DFT results

half-Heusler TiPtGe, neutral missing germanium atom (v_Ge), 24-atom supercell, referenced to the pure elements; rVV10; energy of formation 3.34 eV
monoclinic BaS2 [C2/c], neutral interstitial oxygen atom (O_i), in the sulfur-rich limit, using a cell of 24 atoms; MACE-MPA-0+D3(BJ) (machine-learned potential); energy of formation -1.50 eV
delafossite PdCoO2 [R-3m], neutral O interstitial, 28-atom cell, from the pure elements; PBE (remark: doubtful); energy of formation 0.99 eV
PtSSe, neutral sulfur-on-platinum antisite defect (S_Pt) in a sheet, 36-atom supercell, referenced to the pure elements; SevenNet-0 (machine-learned potential); energy of formation 2.30 eV
hexagonal ordered NbS0.5Se1.5 [P-6m2], neutral sulfur-on-selenium antisite defect (S_Se) (site 1 of 3), 36-atom supercell, referenced to the pure elements; r2SCAN (remark: doubtful: it includes the strain energy of another functional's geometry); energy of formation -0.42 eV
Cd3Hg3Se2STe3 [Cm], neutral Te-on-Hg antisite (site 2 of 2), 36-atom cell, from the pure elements; r2SCAN (remark: doubtful: it includes the strain energy of another functional's geometry); energy of formation 1.86 eV
Ag4In [P-6m2], neutral Ag vacancy (site 5 of 5), 40-atom cell, In-rich; PBEsol; energy of formation 1.06 eV
orthorhombic SrSi2 [Pnma], neutral missing silicon atom (v_Si) (site 2 of 3), in the silicon-rich limit, using a cell of 24 atoms; r2SCAN (remark: doubtful: it includes the strain energy of another functional's geometry); energy of formation 1.25 eV
chalcopyrite AgInSe2 [I-42d], neutral Se-on-Ag antisite, 32-atom cell, from the pure elements; PBEsol (remark: doubtful); energy of formation 1.55 eV
trigonal YGa2N3 [P3m1], neutral missing yttrium atom (v_Y), 24-atom supercell, referenced to the pure elements; PBEsol (remark: doubtful: it includes the strain energy of another functional's geometry); energy of formation 4.43 eV
ordered W0.5Mo0.5S2, neutral missing sulfur atom (v_S) (next to 2 Mo and 1 W) in a sheet, 36-atom supercell, referenced to the pure elements; MACE-MPA-0 (machine-learned potential); energy of formation 2.63 eV
tetragonal Ti2SnN3Br [P4/mmm], neutral missing nitrogen atom (v_N) (5-fold site), 28-atom supercell, referenced to the pure elements; PET-MAD-S 1.6 (machine-learned potential); energy of formation 2.88 eV
rocksalt TiC [Fm-3m], neutral missing titanium atom (v_Ti), in the titanium-rich limit, using a cell of 32 atoms; LDA (remark: doubtful: it includes the strain energy of another functional's geometry); energy of formation 9.30 eV
rhombohedral K4ZnP2 [R-3m], neutral zinc-on-phosphorus antisite defect (Zn_P), 28-atom supercell, referenced to the pure elements; PBEsol (remark: doubtful: it includes the strain energy of another functional's geometry); energy of formation 3.40 eV
SnPtS4 [P2/m], neutral S-on-Pt antisite, under -2.25% of biaxial strain in the (001) plane ({10-10} on the underlying hexagonal axes), 24-atom cell, from the pure elements; r2SCAN+rVV10 (remark: doubtful: it includes the strain energy of another functional's geometry); energy of formation 2.69 eV
trigonal ordered Mg0.25Zn0.75O [P3m1], neutral interstitial hydrogen atom (H_i), 32-atom supercell, referenced to the pure elements; MACE-MPA-0+D3(BJ) (machine-learned potential); energy of formation 0.87 eV
orthorhombic LaZnPO [Pmmn], neutral interstitial oxygen (O_i), +0.5% biaxial epitaxial strain on (100) (ordered-phase indexing), 32-atom simulation cell, elemental phases as reference; r2SCAN (remark: doubtful: it includes the strain energy of another functional's geometry); energy of formation -2.15 eV
cubic Na3SbO3 [I-43m], neutral missing sodium atom (v_Na), 28-atom supercell, referenced to the pure elements; PBE (remark: doubtful: it includes the strain energy of another functional's geometry); energy of formation 3.37 eV
cubic MnGa4 [Im-3m], neutral missing manganese atom (v_Mn), in the manganese-rich limit, using a cell of 30 atoms; PBE; energy of formation 2.27 eV
tetragonal ordered Sc0.5Al0.5N [P4/mmm], neutral missing aluminum atom (v_Al), 64-atom supercell, referenced to the pure elements; PBEsol; energy of formation 5.64 eV
zinc-blende ZnSe [F-43m], neutral Li interstitial, 32-atom cell, Se-rich; PBE+D3(BJ); energy of formation 0.48 eV
LiBa3Ru2O9 [P63/mmc], neutral Ba vacancy (site 2 of 2), 30-atom cell, from the pure elements; PBE (remark: not the ground state; doubtful); energy of formation 6.73 eV
rhombohedral InGaO3 [R-3], neutral indium-on-gallium antisite defect (In_Ga), 40-atom supercell, referenced to the pure elements; PBEsol; energy of formation 1.03 eV
tetragonal ordered Hf0.5Zr0.5N [P4/nmm], neutral hafnium-on-zirconium antisite defect (Hf_Zr), 32-atom supercell, referenced to the pure elements; MACE-MPA-0 (machine-learned potential); energy of formation -0.18 eV
trigonal GaAl2PAs2 [P3m1], neutral interstitial lithium atom (Li_i), 24-atom supercell, referenced to the pure elements; LDA (remark: doubtful: it includes the strain energy of another functional's geometry); energy of formation 0.21 eV
trigonal Pt3S2Se4 [P3m1], neutral missing sulfur atom (v_S) (site 1 of 2), 36-atom supercell, referenced to the pure elements; r2SCAN (remark: doubtful: it includes the strain energy of another functional's geometry); energy of formation 1.60 eV
WMoB4 [R3m], neutral Mo vacancy, 24-atom cell, from the pure elements; PBE (remark: doubtful: it includes the strain energy of another functional's geometry); energy of formation 2.84 eV
monoclinic ordered In0.4Ga0.6P0.2As0.8 [Cm], neutral missing arsenic atom (v_As) (site 4 of 4), 30-atom supercell, referenced to the pure elements; MACE-MPA-0 (machine-learned potential); energy of formation 2.70 eV
Hf2CN [P-3m1], neutral Hf vacancy, 36-atom cell, from the pure elements; BLYP (remark: doubtful: it includes the strain energy of another functional's geometry); energy of formation 4.88 eV
α-GeSe, neutral interstitial germanium (Ge_i), in the selenium-rich limit, using a cell of 32 atoms; SevenNet-0 (machine-learned potential) (remark: doubtful: it includes the strain energy of another functional's geometry); energy of formation 1.24 eV
hcp Pd, neutral interstitial carbon atom (C_i), 36-atom supercell, referenced to the pure elements; PBEsol; energy of formation 0.28 eV
trigonal ordered W0.25Mo0.75S0.25Se1.75 [P3m1], neutral tungsten-on-selenium antisite defect (W_Se) (site 5 of 7), 36-atom supercell, referenced to the pure elements; rev-vdW-DF2; energy of formation 5.49 eV